Calculated properties

When a freestanding (001)-oriented HfO$_{2}$ thin film 6 cation layers thick, cut from the ferroelectric orthorhombic Pca2_1 phase (polar axis c, 1×2 cell, with 2 × (OH⁻ added on the positive face and H⁺ added on the negative face), doped with 1 La for Hf and 1 interstitial H per 52 Å² cell, dopants in the middle layers) is calculated with PBEsol on r2SCAN+rVV10 geometries (remark: not checked against measurements), the solution energy (taking up hexagonal La2O3 and H2O and giving off monoclinic HfO2) is -0.190 eV per La.

When a freestanding (001)-oriented Hf$_{0.5}$Zr$_{0.5}$O$_{2}$ thin film 6 cation layers thick, cut from the ferroelectric orthorhombic Pca2_1 phase (polar axis c, Hf and Zr in alternate planes, 1×2 cell, with 2 × (OH⁻ added on the positive face and H⁺ added on the negative face), doped with 1 La for Hf and 1 interstitial H per 53 Å² cell, dopants in the outermost cation layer at the polarization's negative face) is calculated with LDA on r2SCAN+rVV10 geometries (remark: not checked against measurements), the solution energy (taking up hexagonal La2O3 and H2O and giving off monoclinic HfO2) is -2.409 eV per La.